r²SCAN run on cubic LaMgCu₄ in F4̄3m, No. 216, (1 1 1) face finished: surface energy = 1.2 J/m^2
r²SCAN run on ZnScGaZrN4 in R3m finished: crystal density = 5.74 g/cc, E_compound − E_competing phases = 1 meV/atom, cohesive energy Ec = 5.42 eV/atom
HSE run on monoclinic Au₃F₈ in P2₁/c, No. 14 finished: computed Eg (direct) = 2.99 eV
r²SCAN run on orthorhombic LiScVO₄ in Cmcm, No. 63 finished: magnetic moment per atom = 0.0 μB per atom